With r²SCAN, we obtain for Zr4C3 (space group C2/m) a ρ of 6.38 g/cc, an energy relative to competing phases of 116 meV atom⁻¹, a cohesive energy (E_coh) of 7.33 eV per atom and a DOS(E_F) of 0.32 per eV per atom.

Calculations on LiLaAlPN4 (space group I-4) with HSE06 yield a ΔH_f of -1.19 eV per atom.

Calculations on Cu18O17(O2) (space group P1) with r2SCAN+U+rVV10 yield a cell volume per atom of 10.3 A^3/atom.

With r2SCAN+U, we obtain for Ni10Co5O16 (space group R-3m) a ρ of 6.51 g/cc and an energy relative to competing phases of 46 meV atom⁻¹.

With r2SCANh, we obtain for Sr32Ge7RuN32 (space group C2) a computed band-gap energy of 0.66 eV.

With LDA, we obtain for Na3SbS4 (space group C2) a computed band-gap energy of 1.58 eV.

Calculations on ordered ScGa0.5Al0.5Te3 (space group Cm) with r²SCAN yield a cell volume per atom of 31.3 A^3/atom.

Calculations on Li3FeAl2O6 (space group I-42d) with r2SCAN+U yield a ρ of 3.01 g/cc and an energy relative to competing phases of 48 meV atom⁻¹.

With r2SCAN+rVV10, we obtain for Ag2Pd7F18(001) (space group P21/c) a surface formation energy of 0.90 J/m².

Calculations on GaOF (space group Pmmn) with rev-vdW-DF2 yield a ρ of 5.17 g/cc and an energy relative to competing phases of 56 meV atom⁻¹.

Calculations on Sr3Cd2As2Se2 (space group R-3m) with r2SCANh yield a net spin moment of 0.00 μB per atom.

With r²SCAN, we obtain for warwickite MgScBO4 a net spin moment of 0.00 μB per atom.